W at an Al site of the [1̄11] Σ7 (321) symmetric tilt grain boundary in RuAl with the CsCl structure, lowest-energy site, one solute atom per 1.00 nm²
functional: r²SCAN
nearest Ru neighbor distance of the W solute: 2.54 angstrom
nearest Al neighbor distance of the W solute: 2.89 angstrom
Q_Bader(W solute): 0.88 e
Voronoi atomic volume of segregated W: 13.7 Å³